Relaxed structures from a DFT study of these cases:
- a Ga dangling bond (backed by three N) with added SH near the interface of Al2SiO5 on GaN(0001)
- a Ga dangling bond (backed by three N) near the interface of Al2SiO5 on GaN(0001)

They can include metastable forms and reference structures, such as a clean host or a free molecule. Learned potentials proposed many of the starting structures, and made any amorphous part.

A periodic cell (Al30Ga75H4N75O76SSi15, charge +1, net moment 1 μB), relaxed in r2SCAN:
276
Lattice="11.4785 0 0 -0.4415 11.47 0 0.5053 -0.5656 23.5528" pbc="T T T"
N 3.597 0.905 0.013
N 0.473 1.642 0.047
N 10.28 7.825 0.032
N 1 10.115 0.021
N 2.702 3.944 0.067
N 8.072 5.534 0.071
N 7.241 8.585 0.056
N 9.387 10.852 0.072
Ga 8.47 0.701 0.523
Ga 5.389 1.478 0.493
Ga 3.639 7.515 0.533
Ga 10.697 2.992 0.634
Ga 7.57 3.721 0.562
Ga 4.505 4.498 0.578
Ga 1.407 5.268 0.597
Ga 9.884 5.976 0.575
Ga 6.7 6.804 0.631
Ga 0.582 8.309 0.631
Ga 5.85 9.814 0.57
Ga 2.821 10.538 0.577
Ga 2.25 2.173 0.671
Ga 8.948 9.061 0.717
Ga -0.325 11.359 0.705
N 8.47 0.675 2.487
N 5.396 1.437 2.467
N 7.592 3.73 2.516
N 4.507 4.489 2.541
N 9.823 6.026 2.54
N 3.613 7.549 2.518
N 5.843 9.871 2.525
N 2.756 10.608 2.537
N 2.293 2.183 2.594
N 10.687 2.972 2.576
N 1.422 5.284 2.551
N 6.718 6.799 2.58
N 0.557 8.32 2.564
N 8.945 9.089 2.629
N -0.348 11.368 2.619
Ga 6.711 0.179 3.162
Ga 3.643 0.916 3.179
Ga 0.527 1.695 3.224
Ga 8.91 2.46 3.164
Ga 5.827 3.22 3.156
Ga 2.744 3.991 3.171
Ga 11.14 4.76 3.192
Ga 8.047 5.516 3.166
Ga 4.938 6.278 3.164
Ga 1.879 7.049 3.208
Ga 10.271 7.8 3.208
Ga 7.153 8.584 3.194
Ga 4.073 9.328 3.162
Ga 1.002 10.103 3.211
Ga 9.349 10.887 3.212
N 6.712 0.182 5.12
N 3.627 0.934 5.137
N 8.915 2.463 5.119
N 5.823 3.229 5.113
N 2.734 3.997 5.128
N 11.136 4.763 5.138
N 8.039 5.519 5.123
N 4.931 6.29 5.122
N 7.143 8.594 5.146
N 4.061 9.347 5.123
N 0.531 1.705 5.165
N 1.861 7.062 5.154
N 10.253 7.826 5.156
N 0.979 10.119 5.158
N 9.352 10.894 5.154
Ga 7.588 3.733 5.749
Ga 6.697 6.794 5.737
Ga 11.566 -0.079 5.782
Ga 8.469 0.693 5.779
Ga 5.388 1.454 5.765
Ga 2.305 2.219 5.776
Ga 10.678 2.983 5.762
Ga 4.498 4.508 5.754
Ga 1.423 5.275 5.772
Ga 9.806 6.032 5.751
Ga 3.628 7.57 5.785
Ga 0.543 8.337 5.789
Ga 8.912 9.103 5.764
Ga 5.812 9.87 5.766
Ga 2.748 10.62 5.787
N 11.551 -0.062 7.738
N 8.474 0.701 7.739
N 5.385 1.462 7.716
N 2.297 2.233 7.739
N 10.679 2.996 7.712
N 7.585 3.732 7.706
N 4.489 4.514 7.709
N 1.419 5.292 7.722
N 9.807 6.039 7.697
N 6.686 6.793 7.687
N 3.621 7.577 7.741
N 0.536 8.358 7.742
N 8.9 9.115 7.726
N 5.795 9.88 7.723
N 2.732 10.628 7.748
Ga 6.701 0.188 8.348
Ga 0.521 1.727 8.346
Ga 5.807 3.252 8.346
Ga 11.14 4.772 8.335
Ga 8.028 5.53 8.28
Ga 10.239 7.829 8.3
Ga 7.11 8.579 8.298
Ga 3.624 0.944 8.355
Ga 8.929 2.487 8.359
Ga 2.735 4.029 8.377
Ga 4.927 6.284 8.369
Ga 1.857 7.072 8.374
Ga 4.043 9.35 8.422
Ga 0.961 10.154 8.388
Ga 9.351 10.899 8.366
N 8.04 5.53 10.212
N 7.084 8.56 10.239
N 6.704 0.2 10.303
N 3.629 0.973 10.308
N 0.517 1.749 10.297
N 8.953 2.499 10.335
N 5.803 3.27 10.307
N 11.148 4.787 10.289
N 4.919 6.264 10.328
N 1.831 7.096 10.326
N 10.216 7.832 10.252
N 2.714 4.066 10.354
N 4.034 9.336 10.399
N 0.909 10.189 10.355
N 9.326 10.898 10.372
Ga 2.294 2.252 10.843
Ga 7.584 3.779 10.842
Ga 9.793 6.042 10.802
Ga 8.844 9.073 10.76
Ga 8.447 0.721 10.932
Ga 5.386 1.47 10.889
Ga 6.691 6.764 10.858
Ga 0.5 8.382 10.857
Ga 5.812 9.871 10.933
Ga 11.528 -0.001 11
Ga 10.718 3.033 10.973
Ga 4.478 4.517 11.035
Ga 1.39 5.34 10.992
Ga 3.605 7.535 11.043
Ga 2.708 10.657 11.094
O 2.309 2.175 12.714
O 7.574 3.734 12.72
O 9.744 5.761 12.658
O 6.91 6.404 12.652
O 0.326 8.324 12.673
O 6.238 9.964 12.695
O 11.26 0.635 12.794
O 8.394 0.986 12.827
O 5.489 1.669 12.791
O 3.581 6.969 12.782
O 11.161 3.264 12.865
O 4.215 4.063 12.9
O 1.131 5.51 12.913
H 9.681 7.914 12.982
S 8.693 8.841 13.084
Al 7.136 2.131 13.407
Al 0.74 1.948 13.509
Al 8.197 5.276 13.493
O 9.593 10.067 13.506
Al 3.89 2.042 13.577
Al 11.024 4.899 13.569
O 3.845 9.781 13.665
Al 9.764 0.316 13.763
Al 2.361 6.421 13.829
Si 5.455 9.755 14.079
Si 0.533 8.678 14.184
Al 6.303 6.842 14.28
O 1.275 10.095 14.43
O 3.385 0.663 14.499
Si 4.358 4.528 14.454
Si 2.84 10.568 14.633
O 9.265 4.375 14.68
O 5.675 5.309 14.811
O 7.999 6.628 14.766
O 5.684 8.324 14.762
O 1.569 7.584 14.919
O 7.159 2.333 15.08
O 4.078 3.037 15.117
O 3.087 5.366 15.128
O 10.733 8.108 15.074
O 5.809 10.912 15.149
O 0.842 1.79 15.2
O 9.76 0.741 15.408
O 11.312 5.485 15.359
Al 9.047 7.746 15.583
Si 9.895 4.903 16.05
O 3.418 10.28 16.163
Al 0.395 7.014 16.25
O 8.474 9.207 16.251
Al 1.047 0.846 16.579
Si 6.712 2.391 16.579
Al 5.563 -0.399 16.738
O 5.321 1.501 16.847
Al 3.632 2.436 16.833
O 9.394 6.315 16.812
Al 9.457 1.098 17.008
O 10.222 3.693 17.041
Al 2.868 5.101 17.019
O 0.728 10.607 16.974
O 1.843 3.565 17.083
O 6.714 3.85 17.216
O 2.656 1.042 17.378
O 1.571 6.289 17.355
O 7.791 1.517 17.517
O 11.273 8.095 17.541
O 4.124 3.937 17.703
O 3.917 6.647 17.739
Si 8.094 9.64 17.737
Al 2.633 10.746 17.677
Al 0.291 3.293 17.796
O 6.697 6.76 17.793
O 6.5 10.108 17.762
O 11.241 1.406 17.852
O 9.392 -0.381 18.136
Si 0.385 9.446 18.087
Al 8.377 6.681 18.346
O 2.02 9.145 18.384
O 4.236 10.923 18.396
Al 2.436 7.391 18.496
Al 5.661 4.101 18.587
Si 5.317 6.91 18.593
O 8.474 8.425 18.73
O 8.904 5.257 19.244
Al 10.697 0.166 19.275
O 4.972 8.329 19.324
Al 5.479 10.09 19.291
O 11.172 10.208 19.289
Al 7.551 1.702 19.402
O 9.183 2.483 19.403
O 11.409 4.01 19.362
O 6.222 2.799 19.616
O 5.397 5.57 19.578
Si 9.78 4.007 19.683
O 7.168 0.033 19.969
O 2.071 6.926 20.062
O 10.663 0.888 20.927
O 5.383 10.027 21.131
O 1.753 -0.399 21.274
O 7.666 1.946 21.338
O 1.444 2.519 21.274
O 10.047 3.769 21.322
O 2.342 4.696 21.28
O 9.385 7.293 21.255
O 6.38 7.469 21.333
O 2.949 9.037 21.347
O 4.626 2.59 21.396
O 0.245 5.978 21.433
O 0.255 8.608 21.426
O 8.073 9.821 21.351
Si 6.248 2.915 21.53
Al 0.456 4.191 21.46
O 6.72 4.454 21.488
Al 5.685 5.85 21.533
Si 2.449 6.318 21.498
O 4.073 6.665 21.497
Al 4.621 8.428 21.535
Si 6.801 10.782 21.512
Al 9.424 2.104 21.606
Al 7.942 8.112 21.731
Al 0.843 0.96 21.751
Al 3.059 3.175 21.777
Si 10.874 7.284 21.825
Si 1.53 9.565 21.801
H 4.057 0.339 22.544
H 8.527 4.967 22.604
H 9.885 10.214 22.606
N 7.203 -0.357 23.269
N 2.317 6.498 23.349
N 6.319 2.675 23.413
N 9.461 1.907 23.467
N 11.695 4.139 23.459
N 5.481 5.696 23.524
N 4.637 8.716 23.491

A periodic cell (Al30Ga75H4N75O76SSi15, charge +2), relaxed in HSE06:
276
Lattice="11.4785 0 0 -0.4415 11.47 0 0.5053 -0.5656 23.5528" pbc="T T T"
N 3.592 0.905 0.031
N 0.995 10.115 0.043
N 0.47 1.642 0.063
N 2.699 3.942 0.085
N 8.068 5.531 0.084
N 10.277 7.824 0.051
N 7.236 8.582 0.074
N 9.382 10.851 0.086
Ga 8.466 0.7 0.521
Ga 5.385 1.475 0.498
Ga 3.633 7.515 0.537
Ga 10.691 2.991 0.638
Ga 7.569 3.717 0.562
Ga 4.503 4.495 0.583
Ga 1.407 5.27 0.605
Ga 9.878 5.977 0.587
Ga 6.696 6.8 0.639
Ga 0.579 8.309 0.643
Ga 5.847 9.814 0.576
Ga 2.816 10.539 0.59
Ga 2.246 2.173 0.684
Ga 8.944 9.061 0.726
Ga -0.331 11.36 0.715
N 8.467 0.674 2.491
N 5.394 1.434 2.478
N 7.591 3.726 2.522
N 4.507 4.485 2.55
N 3.611 7.548 2.531
N 5.841 9.869 2.536
N 2.292 2.18 2.61
N 10.686 2.97 2.584
N 1.421 5.282 2.562
N 9.822 6.024 2.553
N 6.717 6.795 2.59
N 0.556 8.32 2.579
N 8.944 9.087 2.64
N 2.755 10.607 2.555
N -0.349 11.367 2.634
Ga 6.711 0.178 3.161
Ga 3.642 0.915 3.184
Ga 0.525 1.695 3.227
Ga 8.909 2.458 3.163
Ga 5.827 3.217 3.155
Ga 2.744 3.99 3.172
Ga 11.139 4.757 3.192
Ga 8.045 5.511 3.166
Ga 4.938 6.274 3.16
Ga 1.877 7.046 3.209
Ga 10.269 7.798 3.21
Ga 7.152 8.581 3.192
Ga 4.073 9.326 3.164
Ga 1 10.102 3.217
Ga 9.346 10.886 3.212
N 6.714 0.18 5.126
N 8.916 2.46 5.122
N 5.825 3.225 5.118
N 2.736 3.993 5.136
N 11.137 4.759 5.142
N 8.04 5.515 5.127
N 4.934 6.283 5.124
N 7.146 8.588 5.149
N 4.061 9.344 5.139
N 3.628 0.929 5.155
N 0.532 1.702 5.176
N 1.861 7.058 5.161
N 10.255 7.822 5.163
N 0.982 10.117 5.176
N 9.353 10.892 5.16
Ga 7.59 3.73 5.745
Ga 4.501 4.503 5.749
Ga 9.806 6.027 5.745
Ga 6.699 6.788 5.729
Ga 11.563 -0.08 5.777
Ga 8.472 0.693 5.774
Ga 5.393 1.454 5.759
Ga 2.304 2.219 5.772
Ga 10.677 2.981 5.758
Ga 1.422 5.269 5.767
Ga 3.631 7.558 5.771
Ga 0.543 8.33 5.782
Ga 8.915 9.1 5.756
Ga 5.821 9.867 5.752
Ga 2.75 10.617 5.786
N 11.552 -0.066 7.746
N 8.477 0.7 7.738
N 5.39 1.462 7.723
N 10.682 2.991 7.713
N 7.588 3.726 7.706
N 4.493 4.505 7.711
N 1.421 5.286 7.722
N 9.81 6.034 7.696
N 6.689 6.786 7.684
N 3.625 7.559 7.736
N 0.538 8.352 7.748
N 8.907 9.113 7.723
N 5.811 9.877 7.718
N 2.3 2.231 7.751
N 2.738 10.623 7.788
Ga 6.711 0.188 8.339
Ga 3.635 0.965 8.326
Ga 0.519 1.727 8.342
Ga 5.817 3.254 8.344
Ga 11.142 4.768 8.33
Ga 8.032 5.523 8.272
Ga 10.235 7.819 8.29
Ga 7.124 8.568 8.281
Ga 8.932 2.486 8.356
Ga 2.738 4.033 8.373
Ga 4.937 6.27 8.361
Ga 1.859 7.061 8.364
Ga 4.076 9.317 8.359
Ga 0.939 10.141 8.354
Ga 9.347 10.897 8.359
N 8.043 5.525 10.204
N 10.222 7.832 10.243
N 7.093 8.552 10.223
N 6.711 0.2 10.294
N 3.638 0.955 10.344
N 0.519 1.745 10.294
N 8.957 2.498 10.334
N 5.804 3.264 10.309
N 11.151 4.785 10.284
N 4.925 6.255 10.324
N 1.833 7.09 10.315
N 2.72 4.058 10.354
N 4.058 9.31 10.383
N 0.931 10.191 10.395
N 9.334 10.894 10.366
Ga 2.747 10.62 10.679
Ga 2.28 2.261 10.849
Ga 7.591 3.779 10.847
Ga 9.794 6.038 10.795
Ga 6.7 6.758 10.849
Ga 8.851 9.069 10.754
Ga 8.456 0.725 10.933
Ga 5.417 1.474 10.907
Ga 0.497 8.353 10.86
Ga 5.849 9.869 10.908
Ga 11.511 0.015 11.009
Ga 10.718 3.037 10.973
Ga 4.481 4.508 11.04
Ga 1.387 5.332 10.995
Ga 3.601 7.497 11.034
O 9.741 5.771 12.646
O 6.917 6.418 12.642
O 2.306 2.149 12.706
O 7.576 3.748 12.723
O 0.324 8.34 12.665
O 6.233 9.981 12.667
O 11.254 0.641 12.793
O 8.394 1.002 12.822
O 5.492 1.681 12.797
O 3.551 6.968 12.77
O 11.167 3.27 12.859
O 4.202 4.055 12.909
O 1.121 5.51 12.907
H 9.658 7.928 13.003
S 8.679 8.861 13.069
Al 7.144 2.148 13.421
Al 0.734 1.953 13.516
Al 8.194 5.301 13.492
O 3.806 9.908 13.54
O 9.564 10.081 13.494
Al 3.892 2.078 13.585
Al 11.008 4.904 13.571
Al 9.755 0.325 13.771
Al 2.35 6.412 13.831
Si 5.408 9.779 14.022
Si 0.532 8.682 14.177
Al 6.298 6.87 14.263
O 1.279 10.103 14.385
O 3.36 0.697 14.491
Si 4.362 4.541 14.461
Si 2.828 10.603 14.616
O 9.281 4.41 14.668
O 5.571 8.325 14.667
O 5.679 5.329 14.781
O 7.992 6.668 14.757
O 1.568 7.594 14.906
O 7.17 2.336 15.093
O 4.096 3.051 15.127
O 3.089 5.37 15.127
O 10.732 8.118 15.058
O 5.783 10.895 15.121
O 0.829 1.787 15.2
O 9.746 0.747 15.41
O 11.319 5.501 15.357
Al 9.06 7.747 15.604
Si 9.909 4.916 16.049
O 3.418 10.269 16.116
Al 0.41 7.023 16.247
O 8.472 9.208 16.25
Al 1.06 0.864 16.587
Si 6.722 2.386 16.593
Al 5.137 11.058 16.725
O 5.337 1.487 16.841
Al 3.655 2.431 16.838
O 9.39 6.317 16.807
Al 9.462 1.086 17.015
O 10.229 3.705 17.031
Al 2.866 5.093 17.033
O 0.752 10.617 16.957
O 1.839 3.563 17.086
O 6.697 3.841 17.228
O 2.676 1.04 17.364
O 1.579 6.296 17.352
O 7.806 1.525 17.532
O 11.278 8.114 17.514
Al 2.641 10.735 17.64
O 4.119 3.926 17.716
Si 8.101 9.637 17.739
O 11.24 1.407 17.849
Al 0.287 3.3 17.797
O 3.919 6.63 17.752
O 6.695 6.747 17.809
O 6.511 10.111 17.76
O 9.402 -0.388 18.14
Si 0.402 9.454 18.068
Al 8.373 6.673 18.351
O 2.03 9.139 18.356
O 4.243 10.895 18.358
Al 2.446 7.387 18.503
Al 5.654 4.094 18.604
Si 5.317 6.898 18.607
O 8.478 8.418 18.72
O 8.918 5.259 19.246
Al 10.708 0.166 19.278
O 4.974 8.322 19.319
Al 5.478 10.08 19.286
O 11.201 10.22 19.269
Al 7.551 1.703 19.423
O 9.184 2.487 19.433
O 11.408 4.01 19.36
O 6.218 2.795 19.633
O 5.392 5.564 19.592
Si 9.789 4.011 19.693
O 7.161 0.03 19.981
O 2.073 6.928 20.067
O 10.67 0.888 20.927
O 5.373 10.02 21.126
O 1.747 -0.4 21.302
O 7.661 1.947 21.349
O 1.442 2.525 21.3
O 10.06 3.777 21.33
O 2.335 4.7 21.303
O 9.386 7.292 21.281
O 4.621 2.601 21.411
O 6.368 7.467 21.354
O 2.938 9.03 21.372
O 8.058 9.81 21.364
Si 6.243 2.917 21.54
Al 0.459 4.196 21.493
O 6.707 4.456 21.506
O 0.269 5.993 21.461
Si 2.428 6.324 21.51
O 4.059 6.665 21.515
O 0.246 8.615 21.45
Si 6.789 10.771 21.516
Al 9.425 2.109 21.598
Al 5.671 5.85 21.55
Al 4.612 8.425 21.555
Al 7.934 8.104 21.75
Al 0.842 0.964 21.765
Al 3.057 3.181 21.795
Si 10.874 7.288 21.847
Si 1.524 9.566 21.823
H 4.047 0.339 22.566
H 8.523 4.967 22.619
H 9.884 10.21 22.622
N 7.196 -0.362 23.274
N 6.317 2.672 23.424
N 2.313 6.5 23.367
N 9.459 1.906 23.466
N 11.69 4.143 23.481
N 5.475 5.696 23.542
N 4.632 8.719 23.509

A periodic cell (Al30Ga75H4N75O76SSi15, charge +1, net moment 1 μB), relaxed in HSE06:
276
Lattice="11.4785 0 0 -0.4415 11.47 0 0.5053 -0.5656 23.5528" pbc="T T T"
N 3.582 0.912 0.034
N 0.465 1.649 0.077
N 2.695 3.95 0.093
N 8.066 5.537 0.09
N 10.275 7.827 0.064
N 7.231 8.589 0.066
N 0.989 10.119 0.054
N 9.375 10.855 0.088
Ga 8.453 0.703 0.516
Ga 5.378 1.48 0.498
Ga 3.629 7.522 0.538
Ga 10.685 2.997 0.648
Ga 7.564 3.722 0.566
Ga 4.501 4.501 0.589
Ga 1.403 5.277 0.616
Ga 9.874 5.982 0.6
Ga 6.692 6.809 0.64
Ga 5.841 9.82 0.571
Ga 2.812 10.545 0.596
Ga 2.241 2.181 0.695
Ga 0.577 8.313 0.655
Ga 8.936 9.065 0.729
Ga -0.338 11.365 0.724
N 8.459 0.679 2.49
N 5.386 1.44 2.478
N 7.585 3.733 2.525
N 3.606 7.554 2.531
N 5.835 9.875 2.532
N 2.285 2.186 2.617
N 10.681 2.975 2.593
N 4.5 4.491 2.555
N 1.416 5.287 2.571
N 9.817 6.03 2.563
N 6.71 6.803 2.591
N 0.552 8.324 2.587
N 8.938 9.093 2.643
N 2.749 10.613 2.556
N -0.356 11.372 2.64
Ga 6.701 0.183 3.167
Ga 3.635 0.92 3.194
Ga 0.52 1.698 3.242
Ga 8.902 2.463 3.168
Ga 5.819 3.222 3.164
Ga 2.738 3.993 3.189
Ga 11.135 4.762 3.205
Ga 8.038 5.519 3.175
Ga 4.931 6.282 3.169
Ga 1.874 7.053 3.223
Ga 10.265 7.807 3.224
Ga 7.144 8.589 3.199
Ga 4.067 9.332 3.172
Ga 0.995 10.107 3.227
Ga 9.34 10.892 3.222
N 6.701 0.188 5.127
N 8.91 2.469 5.125
N 5.816 3.23 5.123
N 2.728 3.992 5.149
N 8.033 5.525 5.132
N 4.927 6.29 5.129
N 4.054 9.35 5.137
N 3.618 0.934 5.154
N 0.528 1.703 5.188
N 11.133 4.763 5.152
N 1.856 7.063 5.17
N 10.253 7.832 5.174
N 7.138 8.598 5.153
N 0.976 10.123 5.175
N 9.348 10.898 5.168
Ga 6.69 6.799 5.743
Ga 11.565 -0.082 5.802
Ga 8.461 0.701 5.775
Ga 5.375 1.458 5.776
Ga 2.3 2.215 5.802
Ga 10.674 2.983 5.77
Ga 7.58 3.739 5.75
Ga 4.493 4.51 5.764
Ga 1.419 5.275 5.784
Ga 9.802 6.035 5.755
Ga 3.625 7.568 5.789
Ga 0.546 8.343 5.805
Ga 8.907 9.106 5.77
Ga 5.808 9.874 5.768
Ga 2.742 10.622 5.805
N 8.465 0.714 7.729
N 5.362 1.468 7.73
N 10.679 2.991 7.722
N 7.575 3.743 7.706
N 4.481 4.515 7.722
N 1.419 5.288 7.734
N 9.809 6.042 7.699
N 6.679 6.802 7.695
N 3.62 7.569 7.742
N 8.9 9.117 7.736
N 5.794 9.885 7.723
N 11.556 -0.074 7.767
N 2.292 2.218 7.779
N 0.55 8.368 7.764
N 2.728 10.626 7.772
Ga 6.693 0.202 8.336
Ga 11.138 4.771 8.337
Ga 8.026 5.541 8.277
Ga 10.251 7.831 8.294
Ga 7.107 8.588 8.3
Ga 3.619 0.929 8.401
Ga 0.508 1.718 8.37
Ga 8.918 2.5 8.352
Ga 5.801 3.255 8.351
Ga 2.729 4.021 8.39
Ga 4.924 6.283 8.379
Ga 1.862 7.066 8.385
Ga 4.044 9.338 8.409
Ga 0.969 10.154 8.438
Ga 9.336 10.913 8.355
N 8.044 5.556 10.204
N 10.251 7.844 10.239
N 6.691 0.227 10.274
N 0.486 1.725 10.336
N 8.935 2.531 10.316
N 5.794 3.272 10.31
N 11.148 4.784 10.285
N 4.921 6.26 10.343
N 1.844 7.077 10.335
N 7.089 8.58 10.251
N 9.296 10.924 10.348
N 3.616 0.918 10.384
N 2.707 4.033 10.37
N 4.043 9.309 10.364
N 0.946 10.198 10.449
Ga 8.856 9.09 10.722
Ga 7.575 3.812 10.838
Ga 9.802 6.058 10.8
Ga 8.416 0.765 10.923
Ga 5.383 1.475 10.918
Ga 2.269 2.224 10.869
Ga 6.696 6.781 10.859
Ga 0.525 8.361 10.893
Ga 5.807 9.893 10.903
Ga 11.478 -0.018 11.011
Ga 10.692 3.042 10.969
Ga 4.469 4.511 11.034
Ga 1.386 5.321 10.998
Ga 3.612 7.527 11.066
Ga 2.777 10.587 11.1
O 9.772 5.718 12.627
O 6.936 6.485 12.647
O 5.975 10.219 12.643
O 2.226 2.079 12.729
O 7.513 3.855 12.713
O 0.534 8.313 12.72
O 8.328 1.198 12.778
O 5.439 1.778 12.795
O 3.563 7.013 12.82
O 11.069 0.426 12.887
O 11.122 3.185 12.863
O 4.15 4.105 12.917
O 1.123 5.463 12.916
S 9.087 8.703 12.944
O 3.154 10.285 12.886
H 10.107 9.566 12.983
Al 7.062 2.278 13.412
Al 0.623 1.815 13.515
Al 8.223 5.351 13.477
Al 3.84 2.148 13.585
Al 11.009 4.841 13.575
Al 2.328 6.416 13.826
Al 9.487 0.378 13.86
O 8.163 10.323 14.001
Si 6.517 10.042 14.118
Si 0.64 8.68 14.241
Al 6.363 6.979 14.257
Si 2.788 10.707 14.382
Si 4.354 4.615 14.46
O 1.213 10.157 14.515
O 3.408 0.8 14.589
O 9.304 4.41 14.659
O 6.097 8.594 14.671
O 5.608 5.502 14.783
O 8.048 6.672 14.751
O 1.643 7.59 14.984
O 7.17 2.462 15.086
O 4.151 3.118 15.127
O 3.044 5.363 15.135
O 10.814 8.132 15.092
O 6.483 -0.316 15.164
O 0.819 1.732 15.189
O 11.34 5.487 15.363
O 9.75 0.881 15.456
Al 9.129 7.76 15.566
O 3.518 10.235 15.837
Si 9.925 4.911 16.049
Al 0.433 6.998 16.279
O 8.605 9.161 16.367
Al 5.613 -0.399 16.633
Al 1.083 0.847 16.589
Si 6.733 2.416 16.589
O 5.361 1.498 16.832
Al 3.692 2.381 16.784
O 9.419 6.315 16.806
O 10.227 3.698 17.041
Al 2.847 5.033 17.018
O 0.766 10.593 16.967
Al 9.477 1.122 17.076
O 1.819 3.512 17.061
O 2.724 0.978 17.294
O 6.681 3.859 17.255
O 1.578 6.233 17.385
Al 2.676 10.639 17.402
O 7.808 1.552 17.542
O 11.31 8.075 17.567
O 4.089 3.874 17.729
O 3.938 6.593 17.728
Al 0.286 3.285 17.804
O 6.715 6.758 17.811
Si 8.15 9.619 17.814
O 6.564 10.08 17.766
O 11.275 1.398 17.88
Si 0.45 9.426 18.079
O 9.424 -0.375 18.196
O 4.252 10.799 18.193
Al 8.396 6.682 18.344
O 2.092 9.092 18.257
Al 2.471 7.345 18.488
Al 5.617 4.073 18.615
Si 5.326 6.881 18.59
O 8.487 8.404 18.818
Al 5.463 10.053 19.225
Al 10.764 0.144 19.296
O 8.932 5.268 19.25
O 4.958 8.298 19.303
O 11.256 10.197 19.284
Al 7.549 1.711 19.421
O 9.187 2.494 19.439
O 11.416 4.008 19.366
O 5.388 5.555 19.589
O 6.211 2.793 19.651
Si 9.796 4.018 19.694
O 7.127 0.046 19.967
O 2.074 6.94 20.064
O 10.682 0.887 20.934
O 5.353 10.014 21.082
O 1.746 -0.393 21.325
O 1.442 2.532 21.313
O 10.065 3.782 21.333
O 2.331 4.705 21.305
O 9.384 7.286 21.305
O 7.664 1.952 21.351
O 4.617 2.61 21.421
O 6.359 7.471 21.353
O 2.925 9.028 21.377
O 8.038 9.82 21.354
Si 6.243 2.921 21.54
Al 0.459 4.201 21.5
O 6.705 4.461 21.511
Al 5.666 5.853 21.549
O 0.28 6.004 21.47
Si 2.417 6.332 21.51
O 4.052 6.665 21.516
Al 4.603 8.426 21.544
O 0.237 8.622 21.466
Si 6.761 10.775 21.491
Al 9.428 2.111 21.594
Al 7.928 8.112 21.735
Al 0.843 0.973 21.782
Al 3.054 3.19 21.804
Si 1.518 9.57 21.836
Si 10.872 7.292 21.862
H 4.033 0.347 22.569
H 8.525 4.974 22.625
H 9.883 10.214 22.624
N 7.177 -0.359 23.258
N 6.313 2.677 23.426
N 2.309 6.506 23.371
N 9.455 1.91 23.466
N 11.686 4.149 23.489
N 5.471 5.701 23.544
N 4.626 8.727 23.502
